Relaxed structures from a DFT study of interstitial O near the interface of amorphous Al2O3 on amorphous In3GaZn2O8

They can include metastable forms and reference structures, such as a clean host or a free molecule. Learned potentials proposed many of the starting structures, and made any amorphous part.

A periodic cell (Al52Ga10In30O159Zn20, charge -1, net moment 1 μB), relaxed in HSE06:
271
Lattice="11 0 0 0 11 0 0 0 26.1985" pbc="T T T"
O 0.878 4.841 0.01
O 7.551 9.507 0.231
O 0.265 10.168 0.216
In 8.241 3.52 0.328
O 5.62 7.16 0.61
Zn 3.546 0.315 0.724
In 2.606 3.768 0.709
Zn 6.829 0.22 0.787
O 9.116 5.223 1.017
Ga 5.749 5.298 1.044
O 6.063 3.197 1.116
In 3.486 7.492 1.069
O 1.329 7.812 1.084
In 9.374 9.227 1.121
In 10.899 6.288 1.224
O 3.93 5.142 1.516
Zn 0.058 2.325 1.556
O 9.189 2.302 1.681
O 3.294 9.684 1.758
O 3.41 1.976 1.859
Zn 1.363 9.774 1.963
O 9.425 7.546 2.389
O 5.884 0.122 2.463
O 1.336 3.467 2.487
O 0.885 0.726 2.589
O 8.872 10.555 2.644
In 5.373 2.135 2.764
O 6.505 5.662 2.797
Zn 8.442 5.701 2.763
O 3.926 7.3 3.123
Ga 2.308 1.721 3.401
Zn 8.894 2.692 3.516
Zn 4.176 5.176 3.462
O 0.567 6.455 3.493
Ga 10.369 0.076 3.564
O 0.249 9.402 3.642
In 4.256 9.506 3.588
O 7.176 1.976 3.954
O 9.462 4.481 4.009
Ga 10.224 7.704 4.087
O 4.739 3.481 4.207
Zn 2.314 7.097 4.213
O 6.122 8.958 4.243
In 7.264 10.716 4.171
O 3.49 0.416 4.264
In 0.671 4.42 4.271
O 10.059 1.493 4.636
In 6.423 6.927 4.583
O 2.676 5.286 4.841
O 1.795 2.576 4.982
O 8.55 7.129 4.976
O 2.936 8.683 5.214
Zn 1.191 9.473 5.388
In 6.317 2.886 5.621
O 8.835 10.177 5.611
O 6.871 4.999 5.69
O 10.849 8.062 5.869
Zn 4.305 0.542 6.008
O 6.346 0.517 5.994
In 8.974 4.973 6.042
In 3.106 3.873 6.221
O 0.116 4.86 6.251
O 5.179 6.942 6.276
In 9.169 1.055 6.496
Zn 1.182 1.576 6.559
O 4.528 2.406 6.641
O 8.129 2.948 6.758
In 8.89 8.395 6.812
O 1.157 10.637 6.878
Zn 0.392 6.56 7.053
In 3.888 8.263 7.095
Zn 5.859 5.463 7.311
O 10.613 1.997 7.543
O 9.356 6.412 7.631
O 4.317 10.296 7.578
O 2.127 2.834 7.794
O 1.783 7.757 7.866
O 7.19 8.745 7.954
In 6.438 10.761 7.984
O 4.171 4.722 8.092
Ga 0.936 9.461 8.235
O 8.359 0.554 8.402
In 4.011 2.536 8.714
O 10.186 9.146 8.8
O 5.964 1.714 8.941
In 7.788 2.771 8.853
O 6.83 4.814 8.923
In 0.381 2.998 9.137
Zn 8.643 5.587 9.239
O 4.374 8.026 9.198
O 9.444 3.835 9.717
Zn 2.272 7.508 9.809
In 6.556 8.138 9.839
O 1.837 9.64 9.843
In 3.971 10.088 9.837
O 3.3 1.041 9.981
In 4.81 5.214 10.044
In 9.286 0.085 10.175
O 6.078 10.16 10.163
Ga 10.14 8.058 10.345
O 10.897 1.3 10.372
O 1.809 3.778 10.414
O 8.495 7.195 10.397
O 0.516 6.919 10.632
Zn 1.558 0.441 10.684
O 4.604 3.267 10.724
Zn 5.961 1.65 10.93
O 7.981 1.671 10.892
O 3.199 6.327 11.05
O 5.994 6.524 11.121
O 9.833 9.518 11.523
Ga 2.979 2.837 11.594
In 9.217 2.968 11.885
In 1.405 5.347 11.853
O 3.721 9.534 12.017
Zn 7.847 6.418 12.144
O 2.117 1.365 12.325
In 4.474 7.485 12.291
O 10.85 3.988 12.425
O 7.94 4.55 12.6
O 5.349 1.225 12.69
O 6.214 8.542 12.73
Zn 5.517 10.335 12.793
O 2.903 4.162 12.866
O 10.046 1.43 13.334
Ga 9.915 8.977 13.308
O 8.685 7.595 13.5
Ga 0.866 1.464 13.63
O 0.621 8.4 13.744
In 2.469 9.444 13.669
O 0.855 5.698 13.978
O 3.413 7.516 14.014
Al 10.959 4.227 14.148
Ga 5.904 2.05 14.207
O 5.677 3.891 14.249
Al 7.524 4.219 14.283
Zn 3.843 4.492 14.412
O 7.712 2.42 14.451
In 7.119 8.514 14.598
O 1.37 10.965 14.575
O 6.374 10.473 14.662
O 0.957 2.915 14.759
O 9.428 9.944 14.828
Al 0.742 7.096 14.947
O 9.44 4.505 15.001
In 9.154 1.099 15.223
O 7.277 5.691 15.364
O 3.067 9.374 15.727
O 5.253 1.578 15.927
O 4.052 5.771 15.947
Al 8.973 5.959 15.942
O 10.198 7.254 15.852
Al 3.636 7.625 15.87
O 5.624 7.665 15.948
O 1.918 6.874 16.204
Al 6.164 0.074 16.28
O 3.012 3.549 16.327
Al 9.764 8.96 16.302
Al 1.83 10.528 16.288
Al 5.774 5.846 16.414
Al 1.231 2.67 16.529
O 8.073 8.473 16.61
O 10.395 2.092 16.691
O 7.839 0.415 16.783
Al 2.384 5.221 16.762
O 2.045 1.159 16.881
O 0.288 9.703 16.936
Al 4.54 2.862 16.973
O 0.658 4.342 17.082
O 5.741 4.171 17.241
O 5.506 9.848 17.344
Al 9.783 3.588 17.432
O 8.897 5.162 17.516
Al 6.527 8.281 17.48
O 8.052 2.888 17.816
O 3.864 7.766 17.884
O 6.63 6.396 17.977
Al 7.283 4.459 18.115
O 2.562 10.261 18.17
Al 7.901 1.239 18.344
Al 4.086 9.446 18.304
O 4.18 2.01 18.45
O 2.548 5.354 18.514
Al 2.509 1.135 18.725
Al 0.847 9.6 18.676
O 1.408 2.59 18.806
Al 1.104 4.39 19.113
Al 2.805 6.998 19.075
O 6.455 0.641 19.154
O 10.177 3.498 19.222
O 1.365 7.996 19.217
O 6.818 8.562 19.219
O 9.319 0.876 19.345
O 10.16 9.08 19.265
O 0.787 0.22 19.534
Al 10.87 1.856 19.536
O 0.015 5.748 19.497
Al 7.197 6.859 19.69
O 7.53 4.691 19.871
Al 10.666 7.439 19.932
Al 5.035 1.53 19.959
Al 9.415 5.044 20.017
O 4.507 9.594 20.013
O 8.904 6.815 20.053
Al 9.431 10.338 20.23
Al 6.295 9.98 20.27
O 3.289 0.939 20.431
O 3.524 6.758 20.669
O 5.866 2.861 20.939
O 1.81 4.287 20.914
O 6.004 6.349 20.896
O 7.921 10.201 21.037
O 0.396 1.905 21.278
Al 6.176 4.616 21.287
Al 0.928 0.193 21.43
O 5.55 0.411 21.394
Al 3.758 10.466 21.438
O 2.037 9.828 21.53
O 0.122 7.447 21.637
O 9.792 4.647 21.716
Al 2.903 5.461 21.667
O 10.373 10.417 21.689
Al 4.931 7.463 21.836
O 6.093 8.829 21.913
Al 1.327 3.087 22.114
Al 6.413 1.726 22.265
O 4.315 4.559 22.27
Al 1.674 8.162 22.41
Al 0.099 5.782 22.576
Al 7.502 9.553 22.613
O 8.109 2.19 22.699
O 3.521 8.302 22.686
O 7.187 4.78 22.808
O 1.853 6.301 22.787
Al 8.75 3.921 22.948
O 2.71 2.373 23.004
O 3.948 10.908 23.268
O 0.952 0.387 23.414
O 0.649 4.052 23.378
O 8.921 8.9 23.428
Al 10.398 9.995 23.373
Al 4.073 3.357 23.532
O 5.241 6.73 23.518
O 6.989 0.012 23.603
O 5.539 2.375 23.681
Al 2.595 0.81 23.858
O 9.997 6.008 23.91
O 0.623 8.784 23.852
Al 6.564 5.793 24.143
Al 8.317 1.234 24.215
Al 4.013 7.868 24.334
Al 5.334 10.732 24.346
Al 9.262 7.443 24.436
O 9.75 0.275 24.511
O 9.27 3.51 24.603
O 7.568 7.104 24.838
O 5.368 9.049 24.836
Al 10.993 3.9 24.986
Al 0.446 0.638 25.296
O 3.954 3.359 25.308
O 3.298 6.587 25.37
O 2.758 8.709 25.358
O 2.266 0.679 25.534
O 6.431 4.659 25.495
O 7.41 1.77 25.625
Al 5.641 2.588 25.579
Al 0.977 8.599 25.63
O 5.146 0.737 25.804
O 0.304 2.319 25.797
Al 6.568 8.21 25.821
O 10.197 7.872 25.873

A periodic cell (Al52Ga10In30O159Zn20, charge -2), relaxed in HSE06:
271
Lattice="11 0 0 0 11 0 0 0 26.1985" pbc="T T T"
In 8.381 3.655 0.252
O 5.432 7.156 0.339
O 7.401 9.439 0.315
In 2.831 3.528 0.389
Zn 3.51 0.4 0.751
Ga 5.745 5.319 0.995
O 9.409 5.304 0.99
O 1.293 7.705 1.018
O 6.021 3.248 1.084
In 3.438 7.49 1.057
In 9.181 9.033 1.216
O 10.275 10.78 1.159
O 3.868 5.171 1.349
Zn 6.758 10.93 1.283
In 0.34 5.888 1.381
O 9.186 2.473 1.742
Zn 0.091 2.619 1.654
O 3.194 9.724 1.721
Zn 1.208 9.877 1.802
O 3.35 2.112 2.014
O 1.072 4.117 2.375
O 0.896 0.997 2.58
O 9.143 7.596 2.607
O 5.528 0.175 2.718
Zn 8.495 5.737 2.652
O 6.537 5.757 2.684
O 8.341 10.563 2.723
In 5.349 2.287 2.778
Ga 10.109 0.228 3.071
O 3.822 7.284 3.095
Zn 3.94 5.199 3.348
Ga 2.314 1.652 3.533
O 0.066 9.575 3.547
Zn 8.778 2.785 3.573
O 0.473 6.622 3.596
In 4.136 9.548 3.587
O 7.058 2.06 3.987
O 9.372 4.565 4.061
O 4.646 3.624 4.229
Ga 10.112 7.848 4.152
Zn 2.223 7.191 4.264
O 5.965 8.927 4.289
In 0.568 4.542 4.355
In 7.101 10.693 4.368
O 3.235 0.332 4.454
O 9.884 1.403 4.484
In 6.388 6.917 4.566
O 1.714 2.695 4.941
O 2.579 5.377 4.873
O 8.46 7.177 5.156
O 2.837 8.744 5.233
Zn 1.09 9.669 5.245
In 6.247 2.944 5.663
O 6.792 5.033 5.709
O 8.614 10.185 5.825
O 10.792 8.214 5.908
Zn 4.2 0.551 6.097
O 6.203 0.569 6.06
In 8.891 5.084 6.076
In 3.088 3.95 6.195
O 0.032 4.931 6.326
O 5.137 6.99 6.305
In 9.167 1.085 6.435
Zn 1.176 1.627 6.53
O 4.45 2.445 6.631
O 8.089 2.976 6.746
In 8.817 8.426 6.932
O 1.135 10.697 6.858
Zn 0.338 6.661 7.04
In 3.833 8.297 7.107
Zn 5.819 5.532 7.343
O 10.588 2.051 7.479
O 4.272 10.311 7.647
O 9.337 6.475 7.719
O 2.093 2.891 7.764
O 1.756 7.793 7.88
In 6.421 10.792 8.023
O 4.142 4.752 8.109
O 7.142 8.792 8.127
Ga 0.905 9.495 8.19
O 8.342 0.616 8.399
In 3.97 2.581 8.71
In 7.774 2.778 8.839
O 10.163 9.193 8.835
O 5.928 1.744 8.926
O 6.807 4.828 8.927
In 0.35 3.041 9.092
Zn 8.602 5.609 9.283
O 4.326 8.068 9.264
O 9.423 3.851 9.716
Zn 2.268 7.529 9.819
O 1.781 9.692 9.823
In 3.909 10.131 9.857
O 3.235 1.104 9.994
In 6.517 8.211 10.006
In 9.269 0.078 10.149
In 4.809 5.208 10.06
O 6.006 10.254 10.268
O 10.835 1.359 10.359
O 1.791 3.758 10.403
Ga 10.139 8.067 10.36
O 8.488 7.213 10.453
Zn 1.479 0.465 10.671
O 4.6 3.265 10.725
O 0.52 6.934 10.652
Zn 5.954 1.638 10.924
O 7.965 1.659 10.9
O 3.185 6.308 11.055
O 5.991 6.491 11.163
O 9.833 9.531 11.539
Ga 2.966 2.782 11.566
In 9.253 2.925 11.861
In 1.411 5.318 11.851
O 3.695 9.515 12.016
Zn 7.874 6.365 12.163
O 2.085 1.323 12.323
In 4.458 7.47 12.288
O 10.858 3.969 12.439
O 7.965 4.504 12.607
O 5.32 1.229 12.696
O 6.225 8.553 12.663
Zn 5.518 10.341 12.726
O 2.897 4.103 12.854
Ga 9.921 8.962 13.311
O 10.052 1.409 13.351
O 8.683 7.579 13.506
Ga 0.871 1.429 13.656
O 0.62 8.362 13.741
In 2.462 9.419 13.667
O 0.878 5.659 13.989
O 3.417 7.487 14.008
Ga 5.902 2.015 14.22
O 5.691 3.858 14.25
Al 10.983 4.186 14.165
Al 7.539 4.17 14.284
Zn 3.853 4.434 14.391
O 7.71 2.375 14.474
In 7.112 8.502 14.569
O 6.366 10.448 14.643
O 1.362 10.922 14.586
O 0.98 2.876 14.78
O 9.441 9.92 14.836
Al 0.757 7.063 14.948
O 9.459 4.458 15.016
In 9.164 1.069 15.24
O 7.29 5.643 15.357
O 3.091 9.341 15.707
O 5.258 1.539 15.945
O 4.068 5.731 15.917
Al 8.98 5.926 15.94
O 10.213 7.213 15.851
Al 3.657 7.593 15.857
O 5.646 7.625 15.919
O 1.942 6.85 16.196
Al 6.169 0.032 16.272
O 3.037 3.505 16.334
Al 9.783 8.923 16.3
Al 1.855 10.479 16.29
Al 5.786 5.796 16.4
Al 1.267 2.63 16.564
O 8.09 8.429 16.59
O 10.42 2.051 16.702
Al 2.402 5.185 16.73
O 7.839 0.368 16.785
O 2.088 1.106 16.87
O 0.314 9.653 16.933
Al 4.545 2.809 17.008
O 0.678 4.325 17.047
O 5.743 4.128 17.251
O 5.528 9.802 17.337
Al 9.794 3.558 17.407
O 8.897 5.122 17.508
Al 6.548 8.237 17.462
O 8.059 2.837 17.792
O 3.912 7.722 17.86
O 6.642 6.356 17.962
Al 7.295 4.404 18.111
O 2.607 10.199 18.161
Al 7.9 1.193 18.349
Al 4.13 9.394 18.326
O 4.189 1.952 18.493
O 2.594 5.315 18.478
Al 2.515 1.07 18.727
O 1.438 2.576 18.724
Al 0.891 9.556 18.678
Al 2.845 6.952 19.039
Al 1.147 4.365 19.077
O 1.393 7.925 19.149
O 6.459 0.588 19.179
O 10.188 3.462 19.192
O 6.86 8.521 19.199
O 9.347 0.842 19.305
O 10.209 9.051 19.277
O 0.837 0.222 19.445
O 0.037 5.696 19.438
Al 10.891 1.829 19.474
Al 7.239 6.821 19.664
O 7.557 4.617 19.867
Al 10.702 7.383 19.881
Al 5.021 1.43 20.011
Al 9.45 5 20.002
O 8.941 6.769 20
O 4.551 9.493 20.035
Al 9.488 10.33 20.231
Al 6.334 9.916 20.283
O 3.275 0.838 20.472
O 3.59 6.727 20.633
O 1.891 4.278 20.856
O 6.068 6.284 20.875
O 5.934 2.737 20.972
O 7.959 10.239 21.013
O 0.468 1.923 21.177
Al 6.212 4.537 21.282
Al 1.05 0.21 21.368
O 5.539 0.276 21.433
O 2.014 9.711 21.359
Al 3.742 10.306 21.536
Al 2.998 5.413 21.635
O 0.206 7.343 21.562
O 10.456 10.477 21.644
O 9.799 4.67 21.716
Al 5.017 7.45 21.724
O 6.263 8.721 21.888
Al 1.399 3.072 22.047
Al 6.535 1.554 22.232
O 4.448 4.497 22.166
Al 1.713 8.124 22.283
O 3.671 8.459 22.51
Al 0.163 5.78 22.598
Al 7.625 9.538 22.596
O 8.187 2.165 22.674
O 7.183 4.734 22.849
O 1.996 6.304 22.765
Al 8.78 3.897 22.924
O 2.779 2.444 22.973
O 1.072 0.395 23.236
O 0.69 4.04 23.291
O 9.101 8.987 23.324
Al 4.259 3.259 23.421
Al 10.641 10.101 23.35
O 3.833 10.918 23.391
O 5.194 6.715 23.527
O 7.084 0.004 23.568
O 5.539 2.023 23.654
O 0.798 8.755 23.722
O 10.103 6.152 23.913
Al 2.523 0.95 23.982
Al 6.633 5.857 24.148
Al 4.152 8.04 24.149
Al 8.378 1.216 24.204
Al 5.36 10.966 24.326
Al 9.353 7.591 24.397
O 9.803 0.246 24.542
O 9.399 3.584 24.545
O 7.586 7.292 24.675
O 5.36 9.207 24.734
Al 0.132 3.737 24.92
O 4.412 3.638 25.131
O 2.853 7.92 25.262
O 7.509 1.969 25.502
Al 1.106 8.51 25.494
O 2.748 1.554 25.593
Al 5.772 2.476 25.62
O 6.778 4.915 25.632
Al 6.488 8.257 25.698
O 10.237 8.242 25.768
Al 10.979 0.472 25.89
O 0.198 2.215 25.896
O 1.266 10.254 25.905
O 5.318 0.705 25.976
O 1.193 4.694 25.955

A periodic cell (Al52Ga10In30O159Zn20, charge +1, net moment 1 μB), relaxed in HSE06:
271
Lattice="11 0 0 0 11 0 0 0 26.1985" pbc="T T T"
O 0.278 10.012 0.23
O 5.346 7.112 0.314
O 7.499 9.414 0.278
In 8.143 3.494 0.462
In 2.537 3.683 0.683
Zn 6.899 0.185 0.816
Zn 3.554 0.288 0.76
O 9.188 5.141 1.001
Ga 5.651 5.29 0.972
O 5.969 3.214 1.122
In 3.372 7.442 1.134
O 1.236 7.66 1.124
In 9.364 9.044 1.072
O 3.8 5.195 1.406
In 0.062 5.944 1.464
O 9.125 2.232 1.74
Zn 0 2.343 1.701
O 3.216 9.637 1.762
O 3.262 1.991 1.91
Zn 1.282 9.696 1.974
O 1.006 3.916 2.313
O 5.819 0.109 2.422
O 9.459 7.441 2.382
O 0.837 0.738 2.622
O 6.474 5.746 2.642
O 8.831 10.457 2.578
Zn 8.414 5.712 2.705
In 5.33 2.104 2.76
O 3.903 7.24 3.148
Zn 4.105 5.153 3.413
Ga 2.322 1.51 3.497
Ga 10.273 0.03 3.557
Zn 8.845 2.701 3.571
O 0.558 6.466 3.618
O 0.212 9.391 3.647
In 4.229 9.435 3.59
O 7.126 1.939 3.942
O 9.402 4.497 4.015
O 4.729 3.494 4.146
Ga 10.182 7.695 4.108
O 6.109 8.924 4.179
In 7.232 10.689 4.157
O 3.526 0.34 4.292
In 0.626 4.402 4.338
Zn 2.303 7.07 4.317
O 10.011 1.468 4.62
In 6.401 6.902 4.568
O 2.653 5.239 4.835
O 1.756 2.555 4.905
O 8.511 7.139 4.978
O 2.914 8.682 5.222
Zn 1.151 9.454 5.401
In 6.283 2.878 5.605
O 6.825 4.995 5.643
O 8.825 10.173 5.571
O 10.81 8.066 5.892
O 6.344 0.487 6.002
Zn 4.319 0.503 6.053
In 8.928 4.978 6.053
O 5.137 6.932 6.248
In 3.079 3.883 6.25
O 0.08 4.843 6.297
In 9.127 1.046 6.494
Zn 1.143 1.574 6.545
O 4.494 2.394 6.601
O 8.083 2.952 6.743
In 8.864 8.403 6.824
O 1.137 10.642 6.87
Zn 0.343 6.561 7.082
In 3.869 8.246 7.117
Zn 5.834 5.467 7.293
O 10.571 2.041 7.492
O 9.309 6.407 7.631
O 4.31 10.273 7.596
O 2.102 2.812 7.772
O 1.763 7.754 7.861
O 7.16 8.74 7.949
In 6.43 10.752 8.01
O 4.142 4.709 8.068
Ga 0.909 9.46 8.229
O 8.347 0.558 8.414
In 3.992 2.519 8.696
In 7.76 2.781 8.846
O 10.159 9.132 8.78
O 5.945 1.71 8.927
O 6.793 4.825 8.902
In 0.335 3.004 9.113
O 4.369 8.003 9.199
Zn 8.605 5.594 9.25
O 9.404 3.842 9.724
Zn 2.224 7.519 9.818
In 6.532 8.118 9.835
O 1.818 9.63 9.833
In 3.955 10.072 9.848
O 3.286 1.027 9.951
In 4.758 5.231 10.029
In 9.247 0.109 10.214
O 6.068 10.143 10.189
O 10.881 1.298 10.333
Ga 10.103 8.068 10.336
O 1.744 3.785 10.405
O 8.46 7.199 10.407
Zn 1.54 0.443 10.642
O 0.472 6.923 10.626
O 4.563 3.274 10.696
Zn 5.922 1.678 10.918
O 7.947 1.704 10.904
O 3.161 6.342 11.046
O 5.959 6.509 11.129
O 9.808 9.522 11.524
Ga 2.936 2.853 11.567
In 1.36 5.363 11.844
In 9.174 3.008 11.902
O 3.726 9.532 12.01
Zn 7.812 6.465 12.172
O 2.106 1.357 12.287
In 4.449 7.479 12.299
O 10.77 4.067 12.467
O 5.345 1.196 12.669
O 7.939 4.603 12.675
O 6.219 8.511 12.749
Zn 5.556 10.311 12.715
O 2.88 4.188 12.824
O 10.038 1.428 13.295
Ga 9.937 8.976 13.306
O 8.705 7.599 13.533
Ga 0.854 1.461 13.584
In 2.497 9.506 13.687
O 0.65 8.444 13.754
O 0.875 5.73 13.993
O 3.409 7.577 14.031
Ga 5.913 1.973 14.197
O 5.61 3.827 14.248
Al 10.971 4.269 14.184
Al 7.375 4.211 14.279
O 7.711 2.442 14.44
Zn 3.792 4.446 14.4
O 1.401 0.024 14.606
In 7.146 8.563 14.602
O 1.008 2.937 14.671
O 6.41 10.522 14.652
O 9.448 9.954 14.825
Al 0.788 7.136 14.953
In 9.163 1.094 15.185
O 9.579 4.462 15.278
O 7.3 5.663 15.378
O 3.098 9.43 15.763
O 5.281 1.573 15.934
O 4.079 5.814 15.917
O 10.243 7.288 15.862
Al 3.658 7.675 15.868
Al 8.982 6.031 15.982
O 5.652 7.701 15.951
O 1.954 6.921 16.226
Al 6.198 0.08 16.292
O 3.067 3.576 16.258
Al 9.801 8.989 16.303
Al 1.857 10.586 16.321
Al 1.269 2.696 16.405
Al 5.784 5.896 16.414
O 10.443 2.107 16.616
O 8.113 8.459 16.619
Al 2.476 5.267 16.732
O 7.884 0.418 16.773
O 2.057 1.232 16.926
Al 4.591 2.895 16.929
O 0.758 4.37 16.985
O 0.311 9.746 16.969
Al 9.726 3.645 17.177
O 5.748 4.225 17.22
O 5.539 9.86 17.364
Al 6.558 8.298 17.497
O 8.908 5.256 17.583
O 8.046 2.936 17.707
O 3.888 7.781 17.925
O 6.637 6.44 17.985
Al 7.287 4.509 18.081
O 2.592 10.331 18.195
Al 7.943 1.293 18.304
Al 4.097 9.474 18.305
O 4.247 2.094 18.431
O 2.551 5.364 18.517
Al 2.568 1.254 18.737
Al 0.889 9.665 18.703
Al 0.99 4.441 18.829
O 1.488 2.708 18.936
O 10.209 3.556 19.011
O 6.502 0.675 19.12
Al 2.822 7 19.102
O 6.857 8.584 19.241
O 9.339 0.935 19.34
O 1.434 8.064 19.283
O 10.231 9.109 19.343
O 0.046 5.801 19.422
O 0.8 0.299 19.542
Al 10.889 1.942 19.485
Al 7.253 6.881 19.711
O 7.545 4.756 19.827
Al 5.131 1.614 19.927
Al 9.427 5.069 19.862
Al 10.754 7.461 19.964
O 4.524 9.633 20.024
O 8.973 6.859 20.113
Al 6.324 10.029 20.238
Al 9.451 10.393 20.233
O 3.374 1.081 20.411
O 3.53 6.72 20.729
O 6.022 2.856 20.929
O 6.043 6.373 20.922
O 7.936 10.234 21.034
O 0.359 1.99 21.248
Al 6.282 4.613 21.272
Al 0.886 0.308 21.435
O 5.595 0.447 21.369
O 1.573 4.621 21.393
Al 3.837 10.649 21.386
O 9.788 4.563 21.534
O 2.095 10.024 21.509
Al 3.072 5.394 21.739
O 0.478 7.29 21.672
O 10.402 10.407 21.71
Al 4.939 7.501 21.793
O 6.073 8.862 21.96
Al 1.23 3.093 22.221
O 4.453 4.449 22.212
Al 6.548 1.708 22.282
Al 0.056 5.578 22.415
Al 1.658 8.511 22.355
Al 7.498 9.614 22.617
O 8.193 2.285 22.728
O 3.403 8.256 22.678
O 7.207 4.807 22.825
O 2.672 2.429 23.04
Al 8.87 4.103 23.01
O 3.94 10.953 23.239
O 0.916 0.503 23.402
O 0.317 3.878 23.441
O 8.924 8.901 23.4
Al 10.348 10.057 23.421
Al 4.126 3.298 23.514
O 2.636 5.867 23.539
O 5.143 6.725 23.533
O 7.016 0.088 23.566
O 9.687 5.88 23.6
O 5.559 2.292 23.687
O 1.39 6.171 23.759
O 0.698 8.929 23.844
Al 2.571 0.825 23.854
Al 6.512 5.782 24.13
Al 8.475 1.507 24.311
Al 9.174 7.361 24.331
Al 4.059 7.959 24.276
Al 5.367 10.866 24.301
O 9.76 0.307 24.597
O 9.201 3.351 24.727
O 7.486 7.117 24.805
O 5.317 9.152 24.788
Al 10.936 3.716 25.116
O 3.951 3.329 25.291
Al 0.469 0.538 25.387
O 2.74 8.063 25.39
O 2.282 0.51 25.52
O 6.397 4.653 25.486
Al 5.623 2.545 25.595
Al 0.925 8.378 25.61
O 7.377 1.746 25.691
O 10.183 7.763 25.702
O 5.112 0.744 25.829
Al 6.474 8.224 25.767
O 0.382 2.216 25.949
O 0.942 4.821 26.037
